Calculated properties

| Crystal | Space group | System | Theory | Remark | Result |
|---|---|---|---|---|---|
| Al_In near the a-HfO$_2$/a-In$_3$GaZn$_2$O$_8$ interface | - | at a depth of 3.3 Å in amorphous In$_3$GaZn$_2$O$_8$ from interface 1 | TASK | one site in one model; one charge is only metastable; the glass itself may hold the carrier; the same calculation in HSE06 missed its lab check | +1/0 trap level above the valence band edge of amorphous In$_3$GaZn$_2$O$_8$ -0.83 eV |
| EtOH adsorbed on bare TiN(100) | - | coverage 0.86 per nm², intact | vdW-DF2 | - | shortest interfacial O-Ti bond, adsorbate O to substrate Ti 2.34 Å |
| sigma-5 (210)[001] symmetric tilt grain boundary in fcc Ag with S impurity | - | areal solute density 1/0.75 nm⁻² | DFT (r2SCAN) | this method missed its lab check | impurity segregation energy from substitutional solution in bulk silver, energetically most favourable site (negative if bound) -0.57 eV |
| Si(001)–HfO$_2$ interface | - | O vacancy (charge +1; spin moment 1 μB; 0.9 Å into the amorphous HfO2 from the interface; nearest its centre are Si at 1.7 Å, Hf at 2.0 Å and O at 2.4 Å) in a stack | PBEsol on HSE06 geometries | atoms' shifts narrowly missed their lab check; one small model of the interface | initial-state O 1s BE shift due to the defect for the atom with the higher of 2 distinct values 3.7 Å from its center 0.29 eV; defect-induced Si 2p XPS binding energy shift in the initial-state approximation, averaged over 2 atoms located 3.7 Å from the center of the defect 0.15 eV; initial-state O 1s binding energy shift due to the defect, for a single atom 3.9 Å from the defect centre 0.04 eV; initial-state Hf 4f binding energy shift due to the defect, for a single atom 3.9 Å from the defect centre 0.09 eV |
| gold ad-atom on a single freestanding sheet of 2H-phase WSe$_2$ | - | - | rev-vdW-DF2 | its spin or shape changed in this method; such values missed their lab check | E(+1/0) - E$_{VBM}$ -0.10 eV; E$_{CBM}$ - E(+1/0) 1.70 eV; vacuum-referenced (+1/0) charge transition level -5.41 eV; E(0/-1) - E$_{VBM}$ 1.13 eV; E$_{CBM}$ - E(0/-1) 0.47 eV; vacuum-referenced (0/-1) charge transition level -4.19 eV |
| the reaction CH3C(CH2)(CH3)N* → CH3C(CH2)CH3* + N* on Mo(110) | - | - | rev-vdW-DF2 | not checked against measurements | reaction energy E$_{rxn}$, non-interacting separate adsorbates -0.36 eV |
| bare Ru(0001) vs. methylated a-SiO$_2$ as a SiOCH model (2.8 nm⁻² Si-CH$_3$, 1.4 nm⁻² OH) | - | initial uptake of bis(acetylacetonato)dicarbonylruthenium after the inhibitor aniline (100 Pa; a layer with a one-molecule gap in each cell wherever it stays), at 10 Pa precursor | transition-state theory on optB88-vdW//r2SCAN+rVV10 (no better than guessing on published processes) | r2SCAN+rVV10 missed its lab check on sticking probabilities; first steps on ideal surfaces, not a film's selectivity; one patch of a glass that a learned potential made; the slab may have a lower form; this approach missed its lab check on selectivity; uptake on Ru(0001) may be too high; uptake on SiOCH is rough | lg of the substrate-to-substrate uptake rate ratio, Ru(0001) divided by SiOCH, T = 250 °C 7.9; lg of the substrate-to-substrate uptake rate ratio, Ru(0001) divided by SiOCH, T = 350 °C 7.4 |
| an isolated pair of neutral N and Zn atoms | - | lowest electronic state found, relative to the separate atoms | scalar-relativistic MP2 | not checked against measurements | interaction energy ΔE$_{int}$ at 0.9 Å 47.87 eV; interaction energy ΔE$_{int}$ at 1 Å 29.75 eV; interaction energy ΔE$_{int}$ at 1.1 Å 18.14 eV; interaction energy ΔE$_{int}$ at 1.2 Å 10.53 eV; interaction energy ΔE$_{int}$ at 1.3 Å 5.898 eV; interaction energy ΔE$_{int}$ at 1.4 Å 3.169 eV |
| amorphous InGaZnO$_4$ quenched at 270 K/ps | - | In atom (bonded to 6 O at 2.12 to 2.38 Å), defect-free quenched configuration #6 | LAK on r2SCAN geometries | such values missed their lab check, which had only other elements; a learned potential made the glass | ¹¹⁵In nuclear quadrupole coupling constant (C_Q) -220 MHz |
| Be1 Rh1 | No. 221 | orientation-averaged, single crystal, diffuse surface scattering (p = 0) | PBEsol + a Boltzmann size-effect model | not checked against measurements; its bulk resistivity comes from a calculation that missed its lab check | ρ$_{film}$ (5 nm, 295 K) 11.0 μΩ cm; ρ$_{film}$ (10 nm, 295 K) 8.52 μΩ cm; ρ$_{film}$ (20 nm, 295 K) 7.18 μΩ cm; ρ$_{film}$ (50 nm, 295 K) 6.40 μΩ cm |
| the asymmetric 43.2° grain boundary (5 -8 4)/(-10 -2 1) (Σ35) in bcc W | - | - | r2SCAN + Landauer transport | this method missed its lab check | AR 1.49 fΩ m²; average reflection probability R for electrons incident from the (5 -8 4) grain 54.9 %; average reflection probability R for electrons incident from the (-10 -2 1) grain 57.2 %; Landauer G/A 0.3763 ×10¹⁵ S/m² |
| non-crystalline HfO$_2$ with 6.7 surface OH groups per square nanometer | - | inhibitor layer of trimethylamine (bound by NMe3 → NMe3*), slab cell with a surface area of 1.19 nm² | ωB97M-V//r2SCAN+rVV10 | r2SCAN+rVV10 missed its lab check on layers' densities and losses; one patch of a glass that a learned potential made; this layer may not form | coverage-dependent reaction energy per added molecule (0 to 0.8 molecules per nm²) -1.31 eV |
| lead- and fluorine-doped TiO$_2$ anatase (1 Pb in place of titanium and 2 F in place of oxygen in 8 formula units) | - | most stable of the configurations tested, unstressed | DFT (LDA) | the same calculation in r2SCAN+rVV10 missed its lab check; these methods wrongly put other TiO2 phases below rutile | total energy with respect to the rutile phase -135.9 meV per formula unit |
| gas-phase reaction Mo(NEt2)6 + H2O → Mo(NEt2)5(OH) + HNEt2 | - | - | PBE0-D3(BJ) | not checked against measurements; a species has a lower, rearranged form | reaction enthalpy at 298 K -57.8 kJ mol⁻¹; entropy of reaction at 298 K and 1 bar 67 J/(mol K) |
| gaseous IrO(OH) | - | name: hydroxooxoiridium | ωB97M-V//ωB97X-D3(BJ) | - | energy of the relaxed cation relative to the cation at the neutral geometry -0.07 eV; anion energy change on optimisation from the neutral molecule's geometry -0.67 eV |
| the reaction CN* → C* + N* on Al/Rh-terminated RhAl(110) | - | - | r2SCAN+rVV10//rev-vdW-DF2 | not checked against measurements | reaction energy E$_{rxn}$, non-interacting separate adsorbates 1.54 eV |
| bare Ru(0001) | - | tricarbonyl(1,3-cyclohexadiene)ruthenium adsorbed on a full inhibitor layer of (dimethylamino)trimethylsilane (bound by SiMe3(NMe2) → SiC5H14N* + ½ H2; 1.9 per nm²), 1.57 nm² cell, gas at 10 Pa | transition-state theory on optB88-vdW//r2SCAN+rVV10 | not checked against measurements; it binds more strongly between the inhibitors; with estimated vibrations | log10 of the equilibrium fractional coverage by the intact molecule at 250 °C, ignoring reactions -9.2 |
| dimer-reconstructed Si(100)-(2×1) surface with each dimer atom capped by one H | - | etch step (*Si)2SiF2 + H2O(g) → (*Si)SiF2(OH) + *SiH (H2O breaking the Si-Si back bond; once the site has reacted with 1 HF), A = 1.18 nm² per surface cell | ωB97M-V//r2SCAN+rVV10 with a CCSD(T) cluster correction | not checked against measurements | adsorption energy E$_{ads}$ prior to reaction, with negative values for exothermic adsorption -0.25 eV; reaction energy referenced to the separated reactants -0.88 eV |
| tetragonal barium titanium oxide | No. 99 | $\mathrm{Cl_{O}}$ center, Wyckoff 1b site with 2 Ti neighbours, mean distance 2.05 Å, under the most favourable growth conditions, Δμ_Cl = -3.58 eV and Δμ_O = -4.87 eV relative to the elemental phases | r2SCAN with HSE06 band edges | the perfect host is probably unstable at 0 K; not checked against measurements | defect formation energy of the +1 charge state for E$_F$ at the valence band edge -1.02 eV; defect formation energy at mid-gap 0.63 eV |
| CH$_3$-capped (101) facet of SiO$_2$ in the α-cristobalite phase with 4.9 Si–CH$_3$ bonds per nm² | - | O atom (in CO; bonded to C) of reacted CO (turned into C2H3O (with CH3 from the slab, on Si)), coverage 0.61 × 10¹⁴ cm⁻² | HSE06 ΔSCF on r2SCAN+rVV10 geometries | its lab check passed, but had no case like this; other products may be lower | O 1s XPS binding energy referred to the vacuum level of the surface before adsorption and calibrated to a single measured peak 536.84 eV; O 1s CLS relative to the substrate component 0.09 eV |
| amorphous mixed oxide of indium, gallium and zinc in the atomic proportions 10:1:1 | - | hydroxyl's O at an O vacancy holding two H (charge +2) | HSE06 ΔSCF on r2SCAN geometries | a learned potential made the glass; without the cell's charged background, about 0.2 eV higher per unit of positive charge | O 1s BE shift vs. the defect-free film's O mean (average of 4 sites) 1.45 eV; XPS binding-energy shift of O 1s from the oxygen average in the defect-free film (lowest value among 4 sites) 1.16 eV; O 1s chemical shift with respect to the average O 1s binding energy in the defect-free film, highest of 4 sites 1.72 eV |
| GaN | P63mc | ordered alloy with Sc on 1 of 2 Ga sites, wurtzite structure, neutral GaScN2 cell of symmetry P3m1, Sc fills whole (0001) planes | RPBE | - | average lattice constant a (per host unit cell) 3.413 Å; mean cell parameter c, normalised to the host cell 5.355 Å |
| hydrogen transfer to the surface (Si$_2$H$_6$* → SiH$_3$SiH$_2$* + H*) on tetragonal MoSi$_2$(112) with Si termination and an initial Si adatom density of 16.9 nm⁻² | - | lateral cell area: 1.24 nm² | RPBE//rev-vdW-DF2 | the surface itself rearranges; the layer rearranges into a lower form than its reference; the layer has a lower arrangement that the search missed; counts from the reactant's rearranged layer; the reactant is unbound in this method, so this means little | transition-state energy relative to the adsorbed reactant 0.46 eV |
| Σ5 (210)[001] symmetric tilt grain boundary in fcc Al | - | pulled along its normal at 0 K with the lateral lattice held, 32-site bicrystal 4.0 Å across at its narrowest with boundaries 15 Å apart, 450 eV cutoff, strain counted from the clean bicrystal's length | DFT (r2SCAN) | - | distance between the Al-Al neighbours that the load stretches most (at the highest stress) 3.71 Å; radius of the largest void, to the nearest nucleus (at the highest stress) 2.5 Å; largest lateral slip between neighbouring atoms (at the highest stress) 0.2 Å |